First-principles data

hydroxylated α-cristobalite SiO₂(101) (single silanols, 4.9 OH/nm²), band of the antisymmetric C-H stretch of CH2 bonded to C and O (the lower in wavenumber of 2 such; one mode per cell) at the reacting site after the step O-HfCl3* + glycol → O-HfCl2(OCH2CH2OH)* + HCl (earlier: HfCl4 binds at O-H and loses Cl as HCl), cell area 1.6 nm²
functional: rev-vdW-DF2
remark: the product may have lower forms
⟨d⟩ of the stretching bonds: 1.105 angstrom